Computed values

Formula	Symmetry	Method	Remark	Energy of mixing from In2Ga3Sc3N8 and In2As3Sc3N8 in the Pm structure [meV/atom]
In2Ga2AsSc3N8	Pm	PBEsol	doubtful: the cell and its end members may not have kept one structure	35.48